Computed values

| compound | case | functional | remark | result |
|---|---|---|---|---|
| α-cristobalite SiO2(101) with 4.9 Q³ silanols/nm² | C atom (in C9H17N2O3Zr; bonded to 3 H and N; one of 3 alike) of the adsorbed product of the step O-Zr(C5H5)(NMe2)2* + O3 → O-Zr(C5H5)(NMe2)(NMeCH2-OOOH)* (earlier: ZrCp(NMe2)3 binds at O-H and loses NMe2 as HNMe2), areal coverage of 0.61 per square nanometer | r²SCAN+rVV10 | the product may have lower forms | C-H bond length (min) 1.09 angstrom; longest C–H bond 1.10 angstrom; C–N bond length 1.46 angstrom; height relative to the topmost heavy atom of the surface before adsorption 3.2 angstrom |
| bare (0001)-oriented ruthenium surface | C atom (bonded to 3 H and C, and to Ru of the surface) of intact adsorbed acetylacetone (enol), areal coverage of 0.99 per square nanometer | r²SCAN+rVV10 | - | C-H bond length (min) 1.09 angstrom; longest C–H bond 1.19 angstrom; bonded C–C distance 1.48 angstrom; carbon–ruthenium bond distance to the surface 2.46 angstrom; height relative to the topmost heavy atom of the surface before adsorption 2.5 angstrom |
| bare RuAl(110) | C atom (in C4H11NSi; bonded to 2 H, N and C; one of 2 alike) of reacted SiH3(NEt2) (split into C4H11NSi (on Al and Ru) and 2 × H (on Ru)), coverage 1.00 per nm² | r²SCAN+rVV10 | other products may be lower | C-H bond length (min) 1.09 angstrom; longest C–H bond 1.10 angstrom; C–N bond length 1.49 angstrom; bonded C–C distance 1.52 angstrom; height relative to the topmost heavy atom of the surface before adsorption 3.0 angstrom |
| Mo(110)-(2×1) with 0.5 ML of O in threefold hollow sites | C atom (bonded to 3 H and C; one of 2 alike) of intact adsorbed ZnEt2, areal coverage of 0.89 per square nanometer | r²SCAN+rVV10 | at best metastable, as a reacted form is lower | C-H bond length (min) 1.09 angstrom; longest C–H bond 1.10 angstrom; bonded C–C distance 1.52 angstrom; height relative to the topmost heavy atom of the surface before adsorption 2.2 angstrom |
| Ir(111) surface with a 1/4 ML (2×2) oxygen overlayer in fcc hollow sites | C atom (bonded to 3 H and N; C-N 1.45 Å; one of 4 alike) of intact adsorbed HfCp(NMe2)3, areal coverage of 0.98 per square nanometer | r²SCAN+rVV10 | - | C-H bond length (min) 1.09 angstrom; longest C–H bond 1.10 angstrom; height relative to the topmost heavy atom of the surface before adsorption 5.1 angstrom |
| β-Si3N4(0001) with 6.0 NH2 and 6.0 NH per nm² | C atom (in C4H8O; bonded to 2 H and 2 C; one of 2 alike) of reacted butanal (turned into C4H10NO (with NH2 from the slab, on Si)), coverage 0.67 per nm² | r²SCAN+rVV10 | other products may be lower | C-H bond length (min) 1.09 angstrom; longest C–H bond 1.10 angstrom; bonded C–C distance 1.52 angstrom; height relative to the topmost heavy atom of the surface before adsorption 2.3 angstrom |
| p(2×2) asymmetric-dimer reconstruction of clean Si(100) | C atom (bonded to 3 H and Ga; one of 3 alike) of intact adsorbed GaMe3, areal coverage of 0.85 per square nanometer | r²SCAN+rVV10 | at best metastable, as a reacted form is lower | C-H bond length (min) 1.09 angstrom; longest C–H bond 1.10 angstrom; C–Ga bond length 1.99 angstrom; height relative to the topmost heavy atom of the surface before adsorption 2.0 angstrom |
| clean m-ZrO2(-111) | C atom (bonded to 3 H and N; one of 4 alike) of intact adsorbed SiMe2(NMe2)2, areal coverage of 0.75 per square nanometer | r²SCAN+rVV10 | - | C-H bond length (min) 1.09 angstrom; longest C–H bond 1.10 angstrom; C–N bond length 1.49 angstrom; height relative to the topmost heavy atom of the surface before adsorption 2.4 angstrom |
| bare (110)-oriented tungsten surface | C atom (bonded to 3 H and C) of intact adsorbed acetic acid, areal coverage of 0.88 per square nanometer | r²SCAN+rVV10 | at best metastable, as a reacted form is lower | C-H bond length (min) 1.09 angstrom; longest C–H bond 1.10 angstrom; bonded C–C distance 1.50 angstrom; height relative to the topmost heavy atom of the surface before adsorption 3.3 angstrom |
| clean cubic TaN(100) in a distorted geometry | C atom (in C3H9Si; bonded to 3 H and Si; one of 3 alike) of reacted SiMe3(NMe2) (split into C3H9Si (on N) and C2H6N (on Ta)), areal coverage of 0.65 per square nanometer | r²SCAN+rVV10 | the thin slab distorts; the surface is metastable, as it has a lower form; other products may be lower | C-H bond length (min) 1.09 angstrom; longest C–H bond 1.10 angstrom; C–Si bond length 1.87 angstrom; height relative to the topmost heavy atom of the surface before adsorption 2.7 angstrom |
| bare (111)-oriented copper surface | C atom (in C8H8O2Ru; bonded to 2 H and 2 C; one of 2 alike) of reacted tricarbonyl(1,3-cyclohexadiene)ruthenium (split into C8H8O2Ru (on Cu) and CO (on Cu)), areal coverage of 1.14 per square nanometer | r²SCAN+rVV10 | other products may be lower | C-H bond length (min) 1.09 angstrom; longest C–H bond 1.10 angstrom; lower end of the C–C bond-length range 1.51 angstrom; upper end of the C–C bond-length range 1.53 angstrom; height relative to the topmost heavy atom of the surface before adsorption 5.0 angstrom |
| gaseous (cyclopentadienyl)tris(dimethylamido)zirconium (ZrCp(NMe2)3) | C atom (bonded to 3 H and N; one of 6 alike), isolated molecule | r²SCAN+rVV10 | - | C-H bond length (min) 1.09 angstrom; longest C–H bond 1.10 angstrom; C–N bond length 1.45 angstrom |